Computed values

With DFT-r2SCAN, we obtain for an In atom (with a share of the trapped electrons; neighbours O at 2.12, 2.16 and 2.28 Å; nearest metal Zn at 2.60 Å; 1.79 Å from the defect) at an O vacancy (charge 0; the missing O was bonded to 1 In and 2 Zn; nearest metals Zn at 1.6 Å, In at 1.8 Å, Zn at 2.1 Å, Zn at 3.8 Å and In at 4.0 Å) in InGaZnO$_4$ in a low-density amorphous state at 5.24 g/cm³ (remark: such values missed their lab check, which had only other elements; a learned potential made the glass) a C_Q (e²qQ/h) of ¹¹⁵In of -305 MHz and an electric field gradient asymmetry parameter of 0.45.